Calculations on the elementary step NH<sub>3</sub>(ads) + Cl(ads) → NH<sub>2</sub>(ads) + HCl(ads) on the Al-terminated (110) surface of Al<sub>3</sub>Ti with rev-vdW-DF2 (remark: this method missed its lab check; a lower minimum lies just before the saddle) yield an activation energy relative to the separately adsorbed reactants of 1.38 eV.
Calculations on a Zn atom (bonded to 4 O; 3.56 Å from the defect) at an O vacancy (charge +2; the missing O was bonded to 2 Ga and 2 Zn; nearest metals Zn at 2.4 Å, Ga at 2.4 Å, Zn at 2.5 Å, Ga at 3.0 Å and Zn at 3.1 Å) in amorphous InGaZnO_x (In/Ga/Zn molar ratio 1/3/6) with r²SCAN (remark: such values missed their lab check; a learned potential made the glass; the sign means little, as η is near 1) yield a ⁶⁷Zn quadrupole coupling C_Q (eQV_zz/h) of 20.6 MHz and an EFG asymmetry parameter η of 0.95.
Calculations on C solute at the Cu Σ5(210)[001] STGB (fcc) (1.17 solute atoms per nm²) with r²SCAN (remark: this method missed its lab check) yield an energy change on moving the solute from its most stable bulk Cu site to the most stable segregation site (negative if bound) of -0.82 eV.
Calculations on an ordered monolayer of the phosphonic acid C18H39O3P (R-PO(OH)2 → RPO3H* + H*, R = octadecyl, H* on a surface anion) on pristine (001) facet of monoclinic-phase HfO<sub>2</sub> (2.53 molecules per nm², 2 per cell) with rev-vdW-DF2 (remark: protons moved, so the layer isn't quite the equation's product; includes a rearrangement of the surface) yield a number of tail bonds in the gauche conformation of 0 per cell, an average number of bonds anchoring the adsorbate to the surface of 4 per molecule and a mean bond length between adsorbate O and surface Hf of 2.27 Å.
Calculations on the 15 O atoms (those within 4 Å of the defect) at an O vacancy holding one H (charge -1; as H on metal; the missing O was bonded to 3 In; nearest metals In at 1.9 Å, In at 2.2 Å, In at 2.4 Å, In at 2.5 Å and Ga at 3.6 Å) in amorphous InGaZnO_x (In/Ga/Zn molar ratio 5/1/6) with r²SCAN (remark: not checked against measurements; a learned potential made the glass; it may ionize in a larger cell; metals trap two of the electrons, and in HSE06 such forms are almost never as stable as charge +1; includes a lasting rearrangement of the glass; without the cell's charged background, about 0.2 eV higher per unit of positive charge) yield a mean initial-state chemical shift in O 1s binding energy with respect to the same sites in the defect-free host of 0.02 eV.
With transition-state theory on r2SCAN+rVV10, we obtain for the reaction MoO2Cl2 → MoOCl2* + O* at a full inhibitor layer of butylphosphonic acid (bound by BuPO3H2 → PC4H10O3* + ½ H2; 5.4 per nm²) on clean (110) surface of tungsten (1.48 nm² cell, gas at 10 Pa) (remark: not checked against measurements; a higher saddle may lie on the way; from a constrained structure, not a true saddle; other bonds change too; the inhibitors move aside, over an unknown barrier; the top may be a constrained point on the way into the layer; with estimated vibrations) a base-10 logarithm of the reverse rate coefficient in s⁻¹ at 400 °C of -2.5.
Calculations on gas-phase SnH<sub>3</sub>⁺ production via e⁻ + SnH<sub>3</sub>(CF<sub>3</sub>) → SnH<sub>3</sub>⁺ + CF<sub>3</sub> + 2e⁻ with B2GP-PLYP-D3(BJ)//ωB97X-D3(BJ) (remark: not checked against measurements) yield a 0 K thermochemical limit for the reaction of 10.37 eV.
Calculations on the reaction MoCl5 → MoCl4* + Cl* at a full inhibitor layer of trimethoxy(phenyl)silane (bound by SiPh(OMe)3 → SiC8H11O2* + CH3O*; 1.1 per nm²), less one molecule per cell, on clean TiN (100) facet (1.78 nm² cell) with r2SCAN+rVV10 yield a d(Mo–Cl) of the reacting pair at the TS of 3.42 Å and a d(Cl–Ti) of the reacting pair at the TS of 2.52 Å.
With r²SCAN, we obtain for an extra Cu atom in amorphous LaAlO3 (charge +1, mean over cells' lowest sites) (remark: this method missed its lab check; a learned potential made the glass) a shortest interatomic distance from Cu of 1.83 Å.
Calculations on an H atom (neighbours Zn at 1.65 Å (which has 3 O), In at 2.02 Å (5 O); nearest O at 2.51 and 2.53 Å; H at 1.91 Å) with the most spin in its sphere at an O vacancy holding two H (charge +1; as two H on metals; the missing O was bonded to 3 In and 1 Zn; nearest metals Zn at 1.7 Å, In at 2.3 Å, In at 2.3 Å, In at 2.5 Å and Zn at 3.0 Å) in InGaZnO<sub>4</sub> in the amorphous phase with r²SCAN (remark: a learned potential made the glass; the structure isn't a minimum in HSE06; this form is never the stable one in HSE06) yield a ¹H isotropic hyperfine coupling constant of 639 MHz, a smallest-magnitude principal value of the ¹H hyperfine tensor of 637 MHz, a principal value of A(¹H) with the second-largest magnitude of 638 MHz and a principal value of A(¹H) with the largest magnitude of 643 MHz.
With B3LYP-D4/C-PCM, we obtain for the intermediate formed during Si–O scission of Si(OH)<sub>3</sub>-OSi(OH)<sub>3</sub> (SiO<sub>2</sub> model cluster) by H<sub>2</sub>F<sub>3</sub>⁻ in water (3 further explicit waters, etchant at 1 mol/L, associative path; at this point: adduct) a Si–O distance to the leaving group of 1.745 Å, a Si–F bond distance (new bond) of 1.751 Å and an angle θ between the newly formed bond and the bond to the leaving group (LG) of 179 °.
With scalar-relativistic ωB97M-V, we obtain for an isolated system of one neutral helium atom and one neutral gallium atom (lowest electronic state found, relative to the separate atoms) (remark: not checked against measurements) a potential energy of interaction with the atoms 2.2 Å apart of 0.211 eV, a potential energy of interaction with the atoms 2.4 Å apart of 0.101 eV, a potential energy of interaction with the atoms 2.6 Å apart of 0.043 eV and a potential energy of interaction with the atoms 2.8 Å apart of 0.015 eV.
Calculations on an isolated system of one neutral chlorine atom and one neutral zinc atom (lowest electronic state found, relative to the separate atoms) with scalar-relativistic MP2 (remark: not checked against measurements) yield a potential energy of interaction with the atoms 0.5 Å apart of 991.0 eV, a potential energy of interaction with the atoms 0.6 Å apart of 542.7 eV, a potential energy of interaction with the atoms 0.7 Å apart of 301.0 eV, a potential energy of interaction with the atoms 0.8 Å apart of 176.6 eV, a potential energy of interaction with the atoms 0.9 Å apart of 109.3 eV and a potential energy of interaction with the atoms 1 Å apart of 69.90 eV.
Calculations on the reaction Hf(OCH3)2* + F* + CH3OH(g) → Hf(OCH3)3* + HF(g) at a top Hf atom (originally bonded to already come out onto the surface, 6.3 Å from its site, and has 6 F) on fluorinated monoclinic HfO2(-111), with 18.3 F per nm² (in a rebuilt form of the surface, 1.31 nm² cell) with rev-vdW-DF2//r2SCAN+rVV10 (remark: not checked against measurements; includes a rearrangement of the surface; the surface has many rebuilt forms, and lower ones may exist; the surface is metastable, as it has a lower form) yield a ΔE<sub>uptake</sub> of the ligand of 0.18 eV.
With RPBE on r2SCAN geometries, we obtain for shear displacement by [010] across the (001) plane in tetragonal TaAl<sub>3</sub> in #139 (between atomic planes 2.13 Å apart) (remark: not checked against measurements) a γ<sub>us</sub> (normal relaxation only) of 2275 mJ/m².
With harmonic transition-state theory on r2SCAN+rVV10//rev-vdW-DF2, we obtain for the reaction CH2OH* → CH2* + OH* on Co(0001) (remark: the same calculation in rev-vdW-DF2 missed its lab check on barriers) a base-10 logarithm of the forward reaction rate constant in s⁻¹ at 200 °C of 7.4, a base-10 logarithm of the forward reaction rate constant in s⁻¹ at 300 °C of 8.5, a base-10 logarithm of the forward reaction rate constant in s⁻¹ at 400 °C of 9.2 and a log10 of the reverse rate constant in s⁻¹ at 300 °C, per site at unit coverages of -0.8.
Calculations on Te on O's site in alpha-quartz SiO2 in P3221 (net spin 1 μB at charge +3 and 2 μB at charge +2) with HSE (remark: it has rearranged away from the named sites; an unsure charge correction) yield a (+3/+2) thermodynamic transition level above the valence band edge of 0.63 eV and a (+3/+2) thermodynamic transition level below the conduction band edge of 7.20 eV.
With DD-PBE0, we obtain for N_O in amorphous In-Ga-Zn-O (In:Ga:Zn = 10:1:1) (mean over sites) (remark: a learned potential made the glass; not checked against measurements, and a related check on crystals missed; the sites that gave a value needn't be typical) an incorporation energy of ½N<sub>2</sub> into the O vacancy (initial charge 0, final charge -1, Fermi energy at the CBM, negative if exothermic) of 0.69 eV and an incorporation energy of ½N<sub>2</sub> into the O vacancy (initial charge +2, final charge -1, Fermi energy at the CBM, negative if exothermic) of 0.40 eV.
Calculations on the reaction P-O + NH3 → P-NH2 + H-O of one molecule with one P-O bond in B- and P-doped silica glass with B:P:Si = 3:2:14 (simulated as Si<sub>28</sub>B<sub>6</sub>P<sub>4</sub>O<sub>75</sub>) (lowest found in a search over such bonds) with rev-vdW-DF2 on r2SCAN+rVV10 geometries (remark: barely checked against measurements; the glass is a bond-switching model; probably about 0.2 eV too low, to judge by coupled cluster on molecules) yield a reaction barrier measured from the free molecule and the empty glass of 0.79 eV.
Calculations on the Cl<sub>i</sub> defect in tetragonal W<sub>5</sub>Si<sub>3</sub> in #140 with LAK + defect scattering theory (remark: not checked against measurements; a host atom left its site as it relaxed; spin-orbit coupling would change it) yield a direction-averaged residual resistivity per atomic percent in the dilute limit of 72.5 μΩ cm per at.%.
With r2SCAN ΔSCF on r2SCAN+rVV10 geometries, we obtain for a C atom (in CH3; bonded to 3 H, and to Si of the surface) of reacted InMe3 (split into C2H6ClIn (with Cl from the slab, with no bond to the surface) and CH3 (on Si)) on Cl-terminated Si(111) (one Cl per top-layer Si atom) (coverage 0.87 per nm²) (remark: its lab check passed, but had no case like this; other products may be lower) a C 1s core-level binding energy (CLBE, from the surface's pre-adsorption vacuum level, aligned to one measured peak) of 288.82 eV.
With HSE, we obtain for vacancy-compensated Dy-doped Pca2₁ Hf<sub>0.5</sub>Zr<sub>0.5</sub>O<sub>2</sub>, Dy on 12.5% of cation sites and vacancies on 3.12% of O sites (stress-free, one quasi-random Hf14Zr14Dy4O62 cell, single domain, axis 1 the long one and 3 along the polarization as counted from fluorite) (remark: not checked against measurements) a d31 of 1.1 pm/V, a d32 of -2.9 pm/V, a d15 of 3.0 pm/V and a d24 of 8.7 pm/V.
With r²SCAN, we obtain for an O atom (bonded to 1 In and 2 Ga; 3.88 Å from the defect) at interstitial H (charge +1; as a hydroxyl; nearest metals Ga at 2.4 Å, In at 2.7 Å, Ga at 3.0 Å, Ga at 3.0 Å and In at 3.1 Å) in amorphous In-Ga-O with In:Ga = 1:1 (remark: not checked against measurements; a learned potential made the glass; without the cell's charged background, about 0.2 eV higher per unit of positive charge; with the core hole its sign may differ) an initial-state ΔBE(O 1s) vs. the O mean in the defect-free film of 0.21 eV and an initial-state O 1s core-level shift (CLS) from the same atom's binding energy in the pristine structure of 0.41 eV.
With r2SCAN+rVV10, we obtain for the reaction O-H* + MoF6 → O-MoF5* + HF on amorphous Ta<sub>2</sub>O<sub>5</sub> surface with an OH density of 4.7 nm⁻² (1.27 nm² cell) (remark: one patch of a glass that a learned potential made; other bonds change too; the slab has a lower form) a Bader charge on the reacting H atom in the transition state of 0.71 e, a Bader charge on the reacting Mo atom in the transition state of 3.13 e and a Bader charge on the reacting F atom in the transition state of -0.75 e.
Calculations on a Si atom (bonded to 2 O at 1.61 to 1.65 Å and 2 N at 1.72 to 1.76 Å; 0.4 Å into the amorphous SiO2 from the interface) in a stack of SiO<sub>2</sub> on the Si<sub>3</sub>N<sub>4</sub> substrate in model 2 with r2SCAN ΔSCF on HSE06 geometries (remark: atoms' shifts narrowly missed their lab check; one small model of the interface; the frozen core made Si's shifts 12% too large in test molecules; includes this model's interface dipole) yield a Si 2p binding energy shift relative to the average inside the amorphous Si<sub>3</sub>N<sub>4</sub> of 1.03 eV.
Calculations on the Ta_Al + O_i defect complex in cubic Al in #225 (108-site supercell, 2.16 Å apart, sharing 3 host neighbours, O beside 3 Al) with RPBE on rescaled r2SCAN geometries (remark: not checked against measurements; takes r2SCAN's k-mesh correction, which is too large for this functional; the interaction reaches far, so further shells and periodic images may matter) yield a binding energy E<sub>b</sub> (positive values indicate an attractive interaction) of -0.506 eV.
Calculations on the I₂ fault on (0001) in hcp Ru<sub>0.833</sub>Pt<sub>0.167</sub> solid solution with random site occupancy (without segregation) with r²SCAN (remark: this method missed its lab check) yield a fault energy γ of 337 mJ/m².
With RPBE + dilute-defect thermodynamics with r2SCAN vibrations, we obtain for the Al<sub>Cu</sub> defect in monoclinic CuAl in #12 (site of multiplicity 2 and symmetry 2/m, cell with β = 125°) (remark: not checked against measurements) a base-10 logarithm of the equilibrium number of defects per lattice site at 400 °C in the stoichiometric compound of -3.8, a lg c<sub>d</sub> at thermal equilibrium, 400 °C, +0.2 at.% Al off stoichiometry, c<sub>d</sub> per lattice site of -3.2 and a lg c<sub>d</sub> at thermal equilibrium, 400 °C, +0.2 at.% Cu off stoichiometry, c<sub>d</sub> per lattice site of -4.4.
With r2SCAN+rVV10, we obtain for vacancy-compensated Sr-doped Pca2₁ HfO<sub>2</sub>, Sr on 3.12% of cation sites and vacancies on 1.56% of O sites ((001) film at -3% biaxial strain, one quasi-random Hf31SrO63 cell, uniform polarization reversal with oxygen crossing the cation planes, through Pbcm) (remark: not checked against measurements) a polarization switching barrier of 123.9 meV per formula unit, a relative energy of the reversed state (initial state = 0, dopants not redistributed) of -0.1 meV per formula unit and a spontaneous polarisation along c, taken as half the switched charge of 63.9 μC/cm2.
Calculations on dissolved Cu in WN in Pm-3m (rich limits set by the pure elements or spontaneous vacancies, ignoring other compounds) with r²SCAN (remark: not checked against measurements; this route is in doubt) yield a W-rich equilibrium activation enthalpy of interstitial diffusion, with its most stable site as the zero of energy of 4.16 eV and a N-rich equilibrium activation enthalpy of interstitial diffusion, with its most stable site as the zero of energy of 4.49 eV.
Calculations on the aqueous oxidation of the Si-H bond of SiH-H on an edge of a ten-atom cage cut from silicon and capped with H, as on a (100) face (a cluster model of silicon) by peracetic acid (3 further explicit waters, etchant at 1 mol/L, multistep oxidation) with B3LYP-D4/C-PCM (remark: this method missed its lab check) yield a free energy rise between the two structures that determine the ωB97M-V barrier (25 °C) of 125.8 kJ/mol.
With PBEsol + Landauer transport, we obtain for the Ru(0001) (A3)/Rh(111) (A1) heterojunction (listed from the bottom up, strained by up to 0.3%, close-packed rows parallel) (remark: the same calculation in r2SCAN missed its lab check; an idealized interface) a specific resistance of 0.341 fΩ m², an electron reflection coefficient R (mean), bottom Ru side incidence of 30.9 %, an electron reflection coefficient R (mean), top Rh side incidence of 47.5 % and an area-normalized Landauer conductance of 1.149 ×10¹⁵ S/m².